First-principles data

pristine Ta(110), surface Ta atom (bonded to 10 Ta, and to O and C of the adsorbate; 0.1 Å above the adsorbate-free surface's top heavy atom; one of 5 alike) beside the adsorbed product of the step Mo(CO)6 → Mo(CO)5* + CO*, 0.81 nm⁻² coverage by PBEsol ΔSCF on r2SCAN+rVV10 geometries (remark: its lab check passed, but had no case like this; the product may have lower forms) → core-level Ta 4f7/2 binding energy (from the Fermi level, calibrated to one measured line) 22.24 eV, core-level Ta 4f7/2 binding-energy shift (relative to the substrate's own line) 0.68 eV
pristine Ir(111), Ta atom (in C8H24N4Ta; bonded to 4 N, and to 2 Ir of the surface) of the adsorbed product of the step Ta(NMe2)5 → Ta(NMe2)4* + NMe2*, 0.98 nm⁻² coverage by r2SCAN ΔSCF on r2SCAN+rVV10 geometries (remark: its lab check passed, but had no case like this; its calibration, in a metal, may not carry over; the product may have lower forms; less sure for a transition metal in a compound) → core-level Ta 4f7/2 binding energy (from the Fermi level, calibrated to one measured line) 24.19 eV
hydroxylated (-111) surface of monoclinic HfO2 with 2.3 terminal and 2.3 bridging OH groups per nm², Ta atom (in C16H40N4Ta; bonded to 4 N, and to O of the surface) of reacted Ta(NtBu)(NEt2)3 (turned into C16H40N4Ta (with H from the slab, on O)), 0.57 nm⁻² coverage by PBEsol ΔSCF on r2SCAN+rVV10 geometries (remark: its lab check passed, but had no case like this; its calibration, in a metal, may not carry over; other products may be lower; less sure for a transition metal in a compound) → core-level Ta 4f7/2 binding energy (from the vacuum level of the adsorbate-free surface, calibrated to one measured line) 28.82 eV
bare cubic TaN(100), distorted, surface Ta atom (bonded to 5 N, and to F of the adsorbate; 0.7 Å below the adsorbate-free surface's top heavy atom) beside intact adsorbed CHF3, coverage 0.65 per nm² by PBEsol ΔSCF on r2SCAN+rVV10 geometries (remark: its lab check passed, but had no case like this; the thin slab distorts; the surface is metastable, as it has a lower form; the slab is probably too thin, so it may be 0.4 eV off; its calibration, in a metal, may not carry over) → core-level Ta 4f7/2 binding energy (from the Fermi level, calibrated to one measured line) 23.76 eV
pristine Cu(111), Ta atom (in C8H24N4Ta; bonded to 4 N, and to Cu of the surface) of the adsorbed product of the step Ta(NMe2)5 → Ta(NMe2)4* + NMe2*, 1.14 nm⁻² coverage by PBEsol ΔSCF on r2SCAN+rVV10 geometries (remark: its lab check passed, but had no case like this; its calibration, in a metal, may not carry over; the product may have lower forms; less sure for a transition metal in a compound) → core-level Ta 4f7/2 binding energy (from the Fermi level, calibrated to one measured line) 24.60 eV
clean (010)-oriented NiSi surface (Pnma convention, b shorter than a and c), Ta atom (bonded to 5 N) of intact adsorbed Ta(NMe2)5, 0.44 nm⁻² coverage by PBEsol ΔSCF on r2SCAN+rVV10 geometries (remark: its lab check passed, but had no case like this; the thin slab distorts; the surface is metastable, as it has a lower form; its calibration, in a metal, may not carry over; at best metastable, as a reacted form is lower; less sure for a transition metal in a compound) → core-level Ta 4f7/2 binding energy (from the Fermi level, calibrated to one measured line) 24.75 eV